NaBO2 (Cc) was studied in MGGAC, where its electron effective mass equals 0.61 m_e.
Within r²SCAN, Rb4Au4SeS3 (Imm2) is found to have an electron effective mass of 0.41 m_e.
RbAuSe (Cmcm, #63) was studied in vdW-DF-C09 (remark: doubtful: it relaxed to a cell whose proportions differ from the given one's by over 8%), where its electron effective mass equals 0.32 m_e.
MgCd$_{3}$STe$_{3}$ (P3m1, #156) was studied in TASK, where its electron effective mass equals 0.18 m_e.
B3NP2 (Imm2) was studied in GFN1-xTB (tight binding), where its electron effective mass equals 1.14 m_e.
SnGeSi$_{4}$ (P3m1, #156) was studied in r²SCAN, where its electron effective mass equals 0.28 m_e.
Within OFR2, LuInB2O6 (R-3) is found to have an electron effective mass of 0.52 m_e.
Within GGA-PBEsol, AlB4N5 (I-4m2) is found to have an electron effective mass of 0.50 m_e.
Within GGA-PBEsol, LiCdP (R$\bar{3}$m, #166) is found to have an electron effective mass of 0.11 m_e.
Within LDA, YLiSTe (R-3m) is found to have an electron effective mass of 1.12 m_e.
Within r²SCAN, AlGaV$_{2}$O$_{8}$ (C2/m, #12) (remark: doubtful) is found to have an electron effective mass of 5.25 m_e.
Within r²SCAN, Ba4OSe3 (R-3m) is found to have an electron effective mass of 0.44 m_e.
MgGa2PbN4 (I-42m) was studied in GGA-PBEsol, where its electron effective mass equals 0.08 m_e.
SnHfS$_{4}$ (R3m, #160) was studied in r2SCAN+D3(BJ), where its electron effective mass equals 1.36 m_e.
Within GGA-PBEsol, BaCaMg$_{4}$Sb$_{2}$Bi$_{2}$ (Cm, #8) (remark: doubtful) is found to have an electron effective mass of 0.31 m_e.
K$_{2}$La$_{2}$SSe$_{3}$ (P3m1, #156) was studied in GGA-PBEsol, where its electron effective mass equals 0.67 m_e.